First-principles data

Rb3ScTa2O8 (P-3m1) by r2SCAN shifted to the HSE06 gap -> direct absorption edge (α = 1 μm⁻¹) 6.02 eV, theoretical onset energy in excess of the band gap Eg 0.13 eV, direct absorption edge (α = 10 μm⁻¹) 6.53 eV, optical absorption coefficient for vertical transitions at a wavelength of 589 nm 0.00 per μm, photovoltaic efficiency limit of a 0.5 μm film from direct optical transitions 0.0 %
ordered Hf0.5Zr0.5O2 (I41/a) by r2SCAN shifted to the HSE06 gap -> direct absorption edge (α = 1 μm⁻¹) 6.06 eV, theoretical onset energy in excess of the band gap Eg 0.08 eV, direct absorption edge (α = 10 μm⁻¹) 6.27 eV, optical absorption coefficient for vertical transitions at a wavelength of 589 nm 0.00 per μm, photovoltaic efficiency limit of a 0.5 μm film from direct optical transitions 0.0 %
TlCaHfF7 (Cmcm) by r2SCAN shifted to the HSE06 gap -> direct absorption edge (α = 1 μm⁻¹) 6.85 eV, theoretical onset energy in excess of the band gap Eg 0.15 eV, direct absorption edge (α = 10 μm⁻¹) 6.97 eV, optical absorption coefficient for vertical transitions at a wavelength of 589 nm 0.00 per μm, photovoltaic efficiency limit of a 0.5 μm film from direct optical transitions 0.0 %
Na4Mn2(P2O7)F6 (P2/c) by r2SCAN+U shifted to the HSE06 gap -> direct absorption edge (α = 1 μm⁻¹) 3.59 eV, theoretical onset energy in excess of the band gap Eg 0.24 eV, direct absorption edge (α = 10 μm⁻¹) 4.74 eV, optical absorption coefficient for vertical transitions at a wavelength of 589 nm 0.00 per μm, photovoltaic efficiency limit of a 0.5 μm film from direct optical transitions 0.3 %
Rb3YCl6 (C2/c) by r2SCAN+rVV10 shifted to the HSE06 gap -> direct absorption edge (α = 1 μm⁻¹) 6.62 eV, theoretical onset energy in excess of the band gap Eg 0.21 eV, direct absorption edge (α = 10 μm⁻¹) 6.80 eV, optical absorption coefficient for vertical transitions at a wavelength of 589 nm 0.00 per μm, photovoltaic efficiency limit of a 0.5 μm film from direct optical transitions 0.0 %
C10H10MnN8O6 (P-1) by r2SCAN+rVV10 shifted to the HSE06 gap -> direct absorption edge (α = 1 μm⁻¹) 5.47 eV, theoretical onset energy in excess of the band gap Eg 1.21 eV, direct absorption edge (α = 10 μm⁻¹) 5.61 eV, optical absorption coefficient for vertical transitions at a wavelength of 589 nm 0.00 per μm, photovoltaic efficiency limit of a 0.5 μm film from direct optical transitions 0.0 %
ordered Sr0.5Ca0.5Br2 (P2/m) by r2SCAN+rVV10 shifted to the HSE06 gap -> direct absorption edge (α = 1 μm⁻¹) 5.87 eV, theoretical onset energy in excess of the band gap Eg 0.32 eV, direct absorption edge (α = 10 μm⁻¹) 6.32 eV, optical absorption coefficient for vertical transitions at a wavelength of 589 nm 0.00 per μm, photovoltaic efficiency limit of a 0.5 μm film from direct optical transitions 0.0 %
RbInSnBr6 (P312) by r2SCAN+rVV10 shifted to the HSE06 gap -> direct absorption edge (α = 1 μm⁻¹) 3.16 eV, theoretical onset energy in excess of the band gap Eg 0.38 eV, direct absorption edge (α = 10 μm⁻¹) 4.35 eV, optical absorption coefficient for vertical transitions at a wavelength of 589 nm 0.00 per μm, photovoltaic efficiency limit of a 0.5 μm film from direct optical transitions 0.7 %
TlGdMnS3 (Cmcm) by r2SCAN+rVV10 shifted to the HSE06 gap -> direct absorption edge (α = 1 μm⁻¹) 3.08 eV, theoretical onset energy in excess of the band gap Eg 0.31 eV, direct absorption edge (α = 10 μm⁻¹) 3.22 eV, optical absorption coefficient for vertical transitions at a wavelength of 589 nm 0.00 per μm, photovoltaic efficiency limit of a 0.5 μm film from direct optical transitions 3.7 %
CaCdSiO4 (Pnma) by r2SCAN shifted to the HSE06 gap -> direct absorption edge (α = 1 μm⁻¹) 5.41 eV, theoretical onset energy in excess of the band gap Eg 1.20 eV, direct absorption edge (α = 10 μm⁻¹) 6.09 eV, optical absorption coefficient for vertical transitions at a wavelength of 589 nm 0.00 per μm, photovoltaic efficiency limit of a 0.5 μm film from direct optical transitions 0.0 %
Ac2MnO2Se2 (P-4m2) by r2SCAN shifted to the HSE06 gap -> direct absorption edge (α = 1 μm⁻¹) 3.22 eV, theoretical onset energy in excess of the band gap Eg 0.04 eV, direct absorption edge (α = 10 μm⁻¹) 3.61 eV, optical absorption coefficient for vertical transitions at a wavelength of 589 nm 0.00 per μm, photovoltaic efficiency limit of a 0.5 μm film from direct optical transitions 2.6 %
NaTi2(PO4)3 (R-3c) by r2SCAN shifted to the HSE06 gap -> direct absorption edge (α = 1 μm⁻¹) 4.49 eV, theoretical onset energy in excess of the band gap Eg 0.22 eV, direct absorption edge (α = 10 μm⁻¹) 4.68 eV, optical absorption coefficient for vertical transitions at a wavelength of 589 nm 0.00 per μm, photovoltaic efficiency limit of a 0.5 μm film from direct optical transitions 0.0 %